initially bare monoclinic HfO2(-111), after replacing 5.3 O per nm² by S, reaction O(surface) + H2S(g) → S(surface) + H2O(g), 1.31 nm² cell by HSE06//r²SCAN+rVV10 (remark: not checked against measurements) → mean energy change of the reaction on going from zero to this coverage 0.10 eV, mean ΔE_rxn from 3.1 nm⁻² up to this coverage 0.50 eV